Relaxed structures from a DFT study of these cases:
- a bilayer of H-WSeTe (Se-W-Te from the bottom) on H-WSeTe (Te-W-Se from the bottom) in AbA BcB stacking; sites lettered from the bottom, anions in capitals
- a bilayer of H-WSeTe (Se-W-Te from the bottom) on H-WSeTe (Te-W-Se from the bottom) midway between AbA BcB and AbA CaC stacking; sites lettered from the bottom, anions in capitals
- a bilayer of H-WSeTe (Se-W-Te from the bottom) on H-WSeTe (Te-W-Se from the bottom) in AbA AbA stacking; sites lettered from the bottom, anions in capitals
- a bilayer of H-WSeTe (Se-W-Te from the bottom) on H-WSeTe (Te-W-Se from the bottom) sliding from AbA BcB to AbA CaC stacking; sites lettered from the bottom, anions in capitals
- a bilayer of H-WSeTe (Se-W-Te from the bottom) on H-WSeTe (Te-W-Se from the bottom) with its upper layer shifted 1/6 of the cell's long diagonal from AbA AbA stacking; sites lettered from the bottom, anions in capitals
- a bilayer of H-WSeTe (Se-W-Te from the bottom) on H-WSeTe (Te-W-Se from the bottom) with its upper layer shifted 5/12 of the cell's long diagonal from AbA AbA stacking; sites lettered from the bottom, anions in capitals

They can include metastable forms, forms that only their symmetry keeps from distorting, and reference structures, such as a clean host or a free molecule. Many lattices were held, and may come from another functional.

A free-standing sheet (1 Se, 1 Te and 1 W atoms), relaxed in r2SCAN+rVV10 with the lattice free:
3
Lattice="2.9611 -1.7096 0 2.9611 1.7096 0 0 0 18" pbc="T T F"
Se 0 0 7.264
W 1.974 0 8.878
Te 0 0 10.736

A free-standing sheet (2 Se, 2 Te and 2 W atoms), relaxed in r2SCAN+rVV10:
6
Lattice="2.9611 -1.7096 0 2.9611 1.7096 0 0 0 25" pbc="T T F"
Te 0 0 7.1
W 1.974 0 8.958
Se 0 0 10.573
Se 0 0 14.427
W 1.974 0 16.042
Te 0 0 17.9

A free-standing sheet (2 Se, 2 Te and 2 W atoms), relaxed in r2SCAN+rVV10 with the layers' lateral shift held:
6
Lattice="2.9611 -1.7096 0 2.9611 1.7096 0 0 0 25" pbc="T T F"
Te 0.004 0 7.235
W 1.974 0 9.092
Se 5.918 0 10.707
Se 0.991 0 14.293
W 2.961 0 15.908
Te 0.984 0 17.765

A free-standing sheet (2 Se, 2 Te and 2 W atoms), relaxed in r2SCAN+rVV10:
6
Lattice="2.9611 -1.7096 0 2.9611 1.7096 0 0 0 25" pbc="T T F"
Te 0 0 7.43
W 1.974 0 9.286
Se 0 0 10.902
Se 1.974 0 14.099
W 3.948 0 15.713
Te 1.974 0 17.57

A free-standing sheet (2 Se, 2 Te and 2 W atoms), relaxed in r2SCAN+rVV10 with the layers' lateral shift held:
6
Lattice="2.9611 -1.7096 0 2.9611 1.7096 0 0 0 25" pbc="T T F"
Te 5.92 0 7.397
W 1.974 0 9.254
Se 0.002 0 10.869
Se 2.466 0 14.132
W 4.442 0 15.746
Te 2.469 0 17.603

A free-standing sheet (2 Se, 2 Te and 2 W atoms), relaxed in r2SCAN+rVV10 with the layers' lateral shift held:
6
Lattice="2.9611 -1.7096 0 2.9611 1.7096 0 0 0 25" pbc="T T F"
Te 0 0 7.371
W 1.974 0 9.228
Se 0 0 10.843
Se 2.961 0 14.157
W 4.935 0 15.772
Te 2.961 0 17.629

A free-standing sheet (1 Se, 1 Te and 1 W atoms), relaxed in r2SCAN+rVV10:
3
Lattice="2.9611 -1.7096 0 2.9611 1.7096 0 0 0 25" pbc="T T F"
Se 0 0 10.764
W 1.974 0 12.378
Te 0 0 14.236

A free-standing sheet (1 Se, 1 Te and 1 W atoms), relaxed in r2SCAN+rVV10:
3
Lattice="2.9403 -1.7096 0 2.9403 1.7096 0 0 0 18" pbc="T T F"
Se 5.88 0 7.26
W 1.962 0 8.878
Te 5.88 0 10.74

A free-standing sheet (1 Se, 1 Te and 1 W atoms), relaxed in r2SCAN+rVV10:
3
Lattice="2.9818 -1.7096 0 2.9818 1.7096 0 0 0 18" pbc="T T F"
Se 0.001 0 7.269
W 1.986 0 8.879
Te 0.001 0 10.731

A free-standing sheet (1 Se, 1 Te and 1 W atoms), relaxed in rev-vdW-DF2 with the lattice free:
3
Lattice="2.9562 -1.7068 0 2.9562 1.7068 0 0 0 18" pbc="T T F"
Se 0 0 7.245
W 1.971 0 8.878
Te 0 0 10.755

A free-standing sheet (2 Se, 2 Te and 2 W atoms), relaxed in rev-vdW-DF2:
6
Lattice="2.9562 -1.7068 0 2.9562 1.7068 0 0 0 25" pbc="T T F"
Te 0 0 7.103
W 1.971 0 8.98
Se 0 0 10.615
Se 0 0 14.385
W 1.971 0 16.02
Te 0 0 17.897

A free-standing sheet (2 Se, 2 Te and 2 W atoms), relaxed in rev-vdW-DF2 with the layers' lateral shift held:
6
Lattice="2.9562 -1.7068 0 2.9562 1.7068 0 0 0 25" pbc="T T F"
Te 0.004 0 7.239
W 1.971 0 9.116
Se 5.909 0 10.75
Se 0.989 0 14.25
W 2.956 0 15.884
Te 0.982 0 17.761

A free-standing sheet (2 Se, 2 Te and 2 W atoms), relaxed in rev-vdW-DF2:
6
Lattice="2.9562 -1.7068 0 2.9562 1.7068 0 0 0 25" pbc="T T F"
Te 0 0 7.438
W 1.971 0 9.314
Se 0 0 10.949
Se 1.971 0 14.052
W 3.942 0 15.685
Te 1.971 0 17.562

A free-standing sheet (2 Se, 2 Te and 2 W atoms), relaxed in rev-vdW-DF2 with the layers' lateral shift held:
6
Lattice="2.9562 -1.7068 0 2.9562 1.7068 0 0 0 25" pbc="T T F"
Te 5.91 0 7.405
W 1.971 0 9.281
Se 0.002 0 10.916
Se 2.462 0 14.084
W 4.435 0 15.718
Te 2.465 0 17.595

A free-standing sheet (2 Se, 2 Te and 2 W atoms), relaxed in rev-vdW-DF2 with the layers' lateral shift held:
6
Lattice="2.9562 -1.7068 0 2.9562 1.7068 0 0 0 25" pbc="T T F"
Te 0 0 7.377
W 1.971 0 9.254
Se 0 0 10.888
Se 2.957 0 14.112
W 4.927 0 15.746
Te 2.956 0 17.623

A free-standing sheet (1 Se, 1 Te and 1 W atoms), relaxed in rev-vdW-DF2:
3
Lattice="2.9562 -1.7068 0 2.9562 1.7068 0 0 0 25" pbc="T T F"
Se 0 0 10.745
W 1.971 0 12.378
Te 0 0 14.255

A free-standing sheet (1 Se, 1 Te and 1 W atoms), relaxed in rev-vdW-DF2:
3
Lattice="2.9355 -1.7068 0 2.9355 1.7068 0 0 0 18" pbc="T T F"
Se 5.87 0 7.241
W 1.959 0 8.878
Te 5.87 0 10.76

A free-standing sheet (1 Se, 1 Te and 1 W atoms), relaxed in rev-vdW-DF2:
3
Lattice="2.9769 -1.7068 0 2.9769 1.7068 0 0 0 18" pbc="T T F"
Se 0.001 0 7.25
W 1.983 0 8.878
Te 0.001 0 10.75

A free-standing sheet (1 Se, 1 Te and 1 W atoms), relaxed in optB86b-vdW with the lattice free:
3
Lattice="2.9535 -1.7052 0 2.9535 1.7052 0 0 0 18" pbc="T T F"
Se 0 0 7.245
W 1.969 0 8.878
Te 0 0 10.756

A free-standing sheet (2 Se, 2 Te and 2 W atoms), relaxed in optB86b-vdW:
6
Lattice="2.9535 -1.7052 0 2.9535 1.7052 0 0 0 25" pbc="T T F"
Te 0 0 7.099
W 1.969 0 8.977
Se 0 0 10.612
Se 0 0 14.388
W 1.969 0 16.023
Te 0 0 17.901

A free-standing sheet (2 Se, 2 Te and 2 W atoms), relaxed in optB86b-vdW with the layers' lateral shift held:
6
Lattice="2.9535 -1.7052 0 2.9535 1.7052 0 0 0 25" pbc="T T F"
Te 0.004 0 7.232
W 1.969 0 9.11
Se 5.903 0 10.745
Se 0.988 0 14.255
W 2.953 0 15.89
Te 0.981 0 17.768

A free-standing sheet (2 Se, 2 Te and 2 W atoms), relaxed in optB86b-vdW:
6
Lattice="2.9535 -1.7052 0 2.9535 1.7052 0 0 0 25" pbc="T T F"
Te 0 0 7.43
W 1.969 0 9.307
Se 0 0 10.943
Se 1.969 0 14.058
W 3.938 0 15.693
Te 1.969 0 17.57

A free-standing sheet (2 Se, 2 Te and 2 W atoms), relaxed in optB86b-vdW with the layers' lateral shift held:
6
Lattice="2.9535 -1.7052 0 2.9535 1.7052 0 0 0 25" pbc="T T F"
Te 5.905 0 7.397
W 1.969 0 9.274
Se 0.002 0 10.91
Se 2.46 0 14.091
W 4.43 0 15.726
Te 2.463 0 17.604

A free-standing sheet (2 Se, 2 Te and 2 W atoms), relaxed in optB86b-vdW with the layers' lateral shift held:
6
Lattice="2.9535 -1.7052 0 2.9535 1.7052 0 0 0 25" pbc="T T F"
Te 0 0 7.368
W 1.969 0 9.245
Se 0 0 10.881
Se 2.954 0 14.119
W 4.923 0 15.755
Te 2.953 0 17.632

A free-standing sheet (1 Se, 1 Te and 1 W atoms), relaxed in optB86b-vdW:
3
Lattice="2.9535 -1.7052 0 2.9535 1.7052 0 0 0 25" pbc="T T F"
Se 0 0 10.744
W 1.969 0 12.378
Te 0 0 14.256

A free-standing sheet (1 Se, 1 Te and 1 W atoms), relaxed in optB86b-vdW:
3
Lattice="2.9328 -1.7052 0 2.9328 1.7052 0 0 0 18" pbc="T T F"
Se 5.865 0 7.24
W 1.957 0 8.878
Te 5.865 0 10.76

A free-standing sheet (1 Se, 1 Te and 1 W atoms), relaxed in optB86b-vdW:
3
Lattice="2.9742 -1.7052 0 2.9742 1.7052 0 0 0 18" pbc="T T F"
Se 0.001 0 7.249
W 1.981 0 8.878
Te 0.001 0 10.751

A free-standing sheet (1 Se, 1 Te and 1 W atoms), relaxed in LDA with the lattice free:
3
Lattice="2.9122 -1.6814 0 2.9122 1.6814 0 0 0 18" pbc="T T F"
Se 0 0 7.261
W 1.941 0 8.877
Te 0 0 10.741

A free-standing sheet (2 Se, 2 Te and 2 W atoms), relaxed in LDA:
6
Lattice="2.9122 -1.6814 0 2.9122 1.6814 0 0 0 25" pbc="T T F"
Te 0 0 7.13
W 1.941 0 8.994
Se 0 0 10.611
Se 0 0 14.389
W 1.941 0 16.006
Te 0 0 17.87

A free-standing sheet (2 Se, 2 Te and 2 W atoms), relaxed in LDA with the layers' lateral shift held:
6
Lattice="2.9122 -1.6814 0 2.9122 1.6814 0 0 0 25" pbc="T T F"
Te 0.003 0 7.286
W 1.942 0 9.15
Se 5.821 0 10.768
Se 0.973 0 14.232
W 2.912 0 15.85
Te 0.968 0 17.714

A free-standing sheet (2 Se, 2 Te and 2 W atoms), relaxed in LDA:
6
Lattice="2.9122 -1.6814 0 2.9122 1.6814 0 0 0 25" pbc="T T F"
Te 0 0 7.526
W 1.941 0 9.389
Se 0 0 11.009
Se 1.941 0 13.992
W 3.883 0 15.61
Te 1.941 0 17.474

A free-standing sheet (2 Se, 2 Te and 2 W atoms), relaxed in LDA with the layers' lateral shift held:
6
Lattice="2.9122 -1.6814 0 2.9122 1.6814 0 0 0 25" pbc="T T F"
Te 5.822 0 7.486
W 1.942 0 9.349
Se 0.002 0 10.968
Se 2.425 0 14.033
W 4.368 0 15.65
Te 2.428 0 17.514

A free-standing sheet (2 Se, 2 Te and 2 W atoms), relaxed in LDA with the layers' lateral shift held:
6
Lattice="2.9122 -1.6814 0 2.9122 1.6814 0 0 0 25" pbc="T T F"
Te 5.824 0 7.454
W 1.942 0 9.317
Se 0.001 0 10.936
Se 2.913 0 14.064
W 4.854 0 15.683
Te 2.912 0 17.546

A free-standing sheet (1 Se, 1 Te and 1 W atoms), relaxed in LDA:
3
Lattice="2.9122 -1.6814 0 2.9122 1.6814 0 0 0 25" pbc="T T F"
Se 0 0 10.76
W 1.941 0 12.376
Te 0 0 14.24

A free-standing sheet (1 Se, 1 Te and 1 W atoms), relaxed in LDA:
3
Lattice="2.8918 -1.6814 0 2.8918 1.6814 0 0 0 18" pbc="T T F"
Se 5.783 0 7.255
W 1.93 0 8.876
Te 5.783 0 10.745

A free-standing sheet (1 Se, 1 Te and 1 W atoms), relaxed in LDA:
3
Lattice="2.9326 -1.6814 0 2.9326 1.6814 0 0 0 18" pbc="T T F"
Se 0.001 0 7.265
W 1.953 0 8.876
Te 0.001 0 10.735

A free-standing sheet (2 Se, 2 Te and 2 W atoms), relaxed in r2SCAN+rVV10 with the layers' lateral shift held:
6
Lattice="2.9611 -1.7096 0 2.9611 1.7096 0 0 0 25" pbc="T T F"
Te 2.961 1.706 7.315
W 1.974 0 9.173
Se 2.961 -1.705 10.787
Se 2.961 0.423 14.213
W 4.935 0.428 15.827
Te 2.961 0.431 17.685
